Simulation summary

ωB97X-D3(BJ) gives the protolytic elimination of HCl from Ta(OH)2Cl3 + H2O to form Ta(OH)3Cl2 in the gas phase a Ta-Cl distance (reacting bond in the first reactant) of 2.36 Å, a Ta-Cl Mayer bond order (reacting bond in the first reactant) of 1.04, a Hirshfeld charge on the Ta in the first reactant of 0.73 e, a H-O distance (reacting bond in the second reactant) of 0.96 Å and a H-O Mayer bond order (reacting bond in the second reactant) of 1.00.
ωB97X-D3(BJ) predicts that the reactant complex (RC) of the protolysis Ta(CH3O)3Cl2(g) + CH3OH(g) → Ta(CH3O)4Cl(g) + HCl(g) (singlet) has a Ta-Cl distance (bond that the reaction breaks) of 2.43 Å, a Ta-Cl Mayer bond order (bond that the reaction breaks) of 0.87, a H-O distance (bond that the reaction breaks) of 0.97 Å, a H-O Mayer bond order (bond that the reaction breaks) of 0.92, a Ta-O distance (bond that the reaction forms) of 2.28 Å and a Ta-O Mayer bond order (bond that the reaction forms) of 0.36.